| Formula | Space group | Case | Theory | Result |
|---|---|---|---|---|
| Zr3Pt2Si4 | C2/m | +1.5% biaxial strain in the (010) plane | LDA | volume per atom 16.4 Å3/atom |
| Zn2RuTi3 | #139 | I4/mmm-type order, 67% pairs of dissimilar atoms | r²SCAN | energy difference ΔE with respect to the P4/mmm ordered configuration 44.85 meV per atom |
| CeNF | #166 | - | HSE06 | calculated direct gap E_g,dir 2.260 eV; hole effective mass (harmonic mean over directions) 1.205 m_0; G_Hill 62.44 GPa; Hill Young's modulus E_H 161.7 GPa; elastic modulus C11 218.8 GPa; elastic modulus C12 93.70 GPa |
| Al4Fe3Mn2 | #164 | - | WC | calculated E_gap 0.00 eV |